Simulation summary

Compound & Space group & Case & experiment & Functional & Remark & Result \\
\hline
beta′-AgZn & Pm$\bar{3}$m & - & - & r2SCAN+D3(BJ) & - & electronic density of states near the Fermi level (within about 0.2 eV) 0.230 states/eV per atom; mean carrier speed at the Fermi energy 14.79 10⁵ m/s \\
body-centered cubic Na & - & - & shear modulus 2.53 GPa (bcc, 298 K), Young's modulus 6.8 GPa (bcc), C11 7.3 GPa (300 K), C12 6.22 GPa (bcc, single crystal) & r²SCAN & - & electronic density of states near the Fermi level (within about 0.2 eV) 0.443 states/eV per atom; mean carrier speed at the Fermi energy 11.20 10⁵ m/s; isotropic shear modulus μ (Hill approximation) 2.81 GPa; E$_{Hill}$ 7.50 GPa; elastic stiffness c11 8.62 GPa; elastic stiffness c12 7.11 GPa \\
SnTiN$_2$ & R$\bar{3}$m & P = 15 GPa & - & LAK & - & electronic density of states near the Fermi level (within about 0.2 eV) 0.157 states/eV per atom; mean carrier speed at the Fermi energy 2.753 10⁵ m/s \\
TaRuRhAl & P4mm & - & - & PBE & - & electronic density of states near the Fermi level (within about 0.2 eV) 0.582 states/eV per atom; mean carrier speed at the Fermi energy 4.264 10⁵ m/s \\
CoFe$_3$ & P4/mmm & -0.75% equibiaxial strain in (001) & - & PBEsol & - & electronic density of states near the Fermi level (within about 0.2 eV) 0.659 states/eV per atom; mean carrier speed at the Fermi energy 3.247 10⁵ m/s; spin polarisation near the Fermi level 0.33 %; largest on-site spin moment 2.518 Bohr magnetons; strain energy 1.028 meV/atom; mean in-plane stress σ$_∥$ (positive = tensile) -2.074 GPa \\
PdPtSbPb & P3m1 & - & - & LDA & - & electronic density of states near the Fermi level (within about 0.2 eV) 0.451 states/eV per atom; mean carrier speed at the Fermi energy 7.578 10⁵ m/s \\
KP$_2$ & Fd$\bar{3}$m & - & - & r²SCAN & doubtful & electronic density of states near the Fermi level (within about 0.2 eV) 0.787 states/eV per atom \\
Ru3Co2Al5 & P2/m & +0.5% uniaxial strain along [100] & - & PBE & - & electronic density of states near the Fermi level (within about 0.2 eV) 0.635 states/eV per atom; strain energy 0.225 meV/atom; uniaxial normal stress (compression negative) 1.288 GPa \\